transition-state theory on r²SCAN+rVV10 (no better than guessing on published processes) gives the initial uptake of MoCl5 after the inhibitor (dimethylamino)trimethylsilane (100 Pa; a layer with a one-molecule gap in each cell wherever it stays) on clean (110) surface of molybdenum in comparison with amorphous HfO2 bearing 6.7 OH per square nanometer (precursor at 10 Pa) (remark: this method missed its lab check on sticking probabilities; first steps on ideal surfaces, not a film's selectivity; one patch of a glass that a learned potential made; this approach missed its lab check on selectivity; uptake on Mo(110) may be too high) a log10 of the uptake rate on Mo(110) over that on HfO2 (250 °C) of 0.0.